{"compound": "Sr₂Ag₂Al", "space_group": "Immm, No. 71", "system": "neutral vacant Sr site (Va_Sr)", "method": "DFT (r2SCAN)", "net magnetic moment of the vacancy supercell relative to the pristine supercell [μ_B]": 0.00}